crystal; symmetry; functional; result; experiment
Mg3Rh4B2; P2/m; phonons alone in r2SCAN, at 300 K; "mean free path of electrons at 300 K in r2SCAN, with any correction for spin-orbit coupling 14.7 nm; phonon-limited resistivity at 300 K in r2SCAN, with any correction for spin-orbit coupling 15.00 μΩ cm"; -
DyAl2Si2; P-3m1; phonons alone in r2SCAN, at 300 K; "mean free path of electrons at 300 K in r2SCAN, with any correction for spin-orbit coupling 12.1 nm; phonon-limited resistivity at 300 K 14.98 μΩ cm"; -
NaZr3Te6; P-3m1; the Boltzmann equation for a metal (on r2SCAN's electron-phonon coupling, with PBEsol's spin-orbit correction); "mean free path of electrons at 300 K in r2SCAN, with any correction for spin-orbit coupling 2.6 nm; phonon-limited resistivity at 300 K 169.16 μΩ cm; resistivity at 300 K of a square wire 8 nm wide in r2SCAN, with any correction for spin-orbit coupling 136.3 μΩ cm; Drude lifetime of the electrons at 300 K in r2SCAN, with any correction for spin-orbit coupling 5.4 fs; ratio of the highest to the lowest resistivity by direction in r2SCAN, with any correction for spin-orbit coupling 31.49; phonon-limited resistivity at 300 K along the best direction in r2SCAN, with any correction for spin-orbit coupling 114.56 μΩ cm"; -
YZr4N4; I4/m; phonons alone in r2SCAN, at 300 K; "mean free path of electrons at 300 K in r2SCAN, with any correction for spin-orbit coupling 5.8 nm; phonon-limited resistivity at 300 K 32.39 μΩ cm"; -
BaCu; P63/mmc; phonons alone in r2SCAN, at 300 K; "mean free path of electrons at 300 K in r2SCAN, with any correction for spin-orbit coupling 11.0 nm; phonon-limited resistivity at 300 K in r2SCAN, with any correction for spin-orbit coupling 32.28 μΩ cm"; -
Sc2Ti2N3; C2/m; phonons alone in r2SCAN, at 300 K; "mean free path of electrons at 300 K in r2SCAN, with any correction for spin-orbit coupling 5.7 nm; phonon-limited resistivity at 300 K 44.53 μΩ cm"; -
TiGe; Pnma; phonons alone in r2SCAN, at 300 K; "mean free path of electrons at 300 K in r2SCAN, with any correction for spin-orbit coupling 15.3 nm; phonon-limited resistivity at 300 K 30.22 μΩ cm"; resistivity = 152.2 μΩ cm (298 K)
NaCl-type terbium monosulfide; -; phonons alone in r2SCAN, at 300 K; "mean free path of electrons at 300 K in r2SCAN, with any correction for spin-orbit coupling 4.7 nm; phonon-limited resistivity at 300 K in r2SCAN, with any correction for spin-orbit coupling 21.86 μΩ cm"; -
B20 nickel monosilicide; -; phonons alone in r2SCAN, at 300 K; "mean free path of electrons at 300 K in r2SCAN, with any correction for spin-orbit coupling 6.8 nm; phonon-limited resistivity at 300 K in r2SCAN, with any correction for spin-orbit coupling 35.52 μΩ cm"; -
Sc4Sb3Se; Cmmm; the Boltzmann equation for a metal (on r2SCAN's electron-phonon coupling, with PBEsol's spin-orbit correction); "mean free path of electrons at 300 K in r2SCAN, with any correction for spin-orbit coupling 11.5 nm; phonon-limited resistivity at 300 K in r2SCAN, with any correction for spin-orbit coupling 22.50 μΩ cm; resistivity at 300 K of a square wire 8 nm wide in r2SCAN, with any correction for spin-orbit coupling 38.4 μΩ cm; Drude lifetime of the electrons at 300 K in r2SCAN, with any correction for spin-orbit coupling 18.2 fs; ratio of the highest to the lowest resistivity by direction 1.07; phonon-limited resistivity at 300 K along the best direction 21.56 μΩ cm"; -
Th3Au; Cmcm; the Boltzmann equation for a metal (on r2SCAN's electron-phonon coupling, with PBEsol's spin-orbit correction); "mean free path of electrons at 300 K in r2SCAN, with any correction for spin-orbit coupling 3.0 nm; phonon-limited resistivity at 300 K 62.82 μΩ cm; resistivity at 300 K of a square wire 8 nm wide in r2SCAN, with any correction for spin-orbit coupling 53.7 μΩ cm; Drude lifetime of the electrons at 300 K in r2SCAN, with any correction for spin-orbit coupling 7.2 fs; ratio of the highest to the lowest resistivity by direction in r2SCAN, with any correction for spin-orbit coupling 2.18; phonon-limited resistivity at 300 K along the best direction in r2SCAN, with any correction for spin-orbit coupling 41.68 μΩ cm"; -
Zr4SiN2; Cmcm; phonons alone in r2SCAN, at 300 K; "mean free path of electrons at 300 K in r2SCAN, with any correction for spin-orbit coupling 3.6 nm; phonon-limited resistivity at 300 K 67.60 μΩ cm"; -